Ag2In2TeSe3 (space group C2); DFT-PBEsol; polycrystalline transverse sound velocity 1.561 km/s; Debye temperature from elastic wave velocities 171.3 K
AgBi₃O₆ (space group P2/m); DFT-PBEsol; polycrystalline transverse sound velocity 1.850 km/s; Debye temperature from elastic wave velocities 250.4 K
Tl₇InS₄ (space group P3m1); DFT-PBEsol (remark: doubtful: it relaxed to a cell whose proportions differ from the given one's by over 8%); polycrystalline transverse sound velocity 1.011 km/s; Debye temperature from elastic wave velocities 110.7 K
CoCuTi₂ (space group Imm2); DFT-PBEsol; polycrystalline transverse sound velocity 2.168 km/s; Debye temperature from elastic wave velocities 308.5 K
La2YFe3Si6 (space group C2/m); PET-OMat-S (machine-learned potential); polycrystalline transverse sound velocity 3.066 km/s; Debye temperature from elastic wave velocities 391.2 K
Hg2PdCu3 (space group P-3m1); PET-OMat-S (machine-learned potential); polycrystalline transverse sound velocity 1.084 km/s; Debye temperature from elastic wave velocities 147.1 K
La2SeSO6Cl2 (space group Pm); DFT-PBEsol; polycrystalline transverse sound velocity 1.927 km/s; Debye temperature from elastic wave velocities 228.1 K
TaRhPdAg (space group Pmmm); DFT-PBEsol; polycrystalline transverse sound velocity 2.167 km/s; Debye temperature from elastic wave velocities 293.2 K
Hf₃SiO₈ (space group Immm); DFT-PBEsol; polycrystalline transverse sound velocity 3.555 km/s; Debye temperature from elastic wave velocities 528.8 K
Cu₂HgIn₂Se₄S (space group Cm); PET-OMAD-S (machine-learned potential); polycrystalline transverse sound velocity 1.758 km/s; Debye temperature from elastic wave velocities 203.5 K
Ba4Cd2BiAs3 (space group Cm); MACE-MPA-0 (machine-learned potential); polycrystalline transverse sound velocity 1.615 km/s; Debye temperature from elastic wave velocities 163.0 K
AgAlSiTeSe₃ (space group P1); PET-OMAD-S (machine-learned potential); polycrystalline transverse sound velocity 1.985 km/s; Debye temperature from elastic wave velocities 224.2 K
Pt₄SiGe₃ (space group Pm); PET-OMAD-S (machine-learned potential); polycrystalline transverse sound velocity 2.021 km/s; Debye temperature from elastic wave velocities 269.4 K
Ga₄PAs₂Sb (space group Pmm2); DFT-PBEsol; polycrystalline transverse sound velocity 2.834 km/s; Debye temperature from elastic wave velocities 327.7 K
SrAgAsO4 (space group Cmcm); DFT-PBEsol; polycrystalline transverse sound velocity 2.153 km/s; Debye temperature from elastic wave velocities 293.3 K
KRb₃Zn₂Se₄ (space group Cm); DFT-PBEsol; polycrystalline transverse sound velocity 1.566 km/s; Debye temperature from elastic wave velocities 166.4 K
Ta10VMo (space group I4/mmm); MACE-MPA-0 (machine-learned potential); polycrystalline transverse sound velocity 1.647 km/s; Debye temperature from elastic wave velocities 213.2 K
ZrGe2C3 (space group Imm2); DFT-PBEsol; polycrystalline transverse sound velocity 3.074 km/s; Debye temperature from elastic wave velocities 434.0 K
Al₆P₃As₂Sb (space group Pmm2); DFT-PBEsol; polycrystalline transverse sound velocity 3.508 km/s; Debye temperature from elastic wave velocities 411.8 K
CsZnInBr₂Cl₄ (space group C2); PET-OMAD-S (machine-learned potential); polycrystalline transverse sound velocity 1.234 km/s; Debye temperature from elastic wave velocities 129.8 K
La4O4BrClI2 (space group I4mm); MACE-MPA-0 (machine-learned potential); polycrystalline transverse sound velocity 1.581 km/s; Debye temperature from elastic wave velocities 175.7 K
Hf₄TeSe₃ (space group C2); PET-OMat-S (machine-learned potential); polycrystalline transverse sound velocity 2.516 km/s; Debye temperature from elastic wave velocities 304.1 K
InB2AlP4 (space group Pm); PET-OMat-S (machine-learned potential); polycrystalline transverse sound velocity 3.998 km/s; Debye temperature from elastic wave velocities 511.9 K
Cu₂Au₃Sn (space group C2/m); PET-OMAD-S (machine-learned potential); polycrystalline transverse sound velocity 0.986 km/s; Debye temperature from elastic wave velocities 132.0 K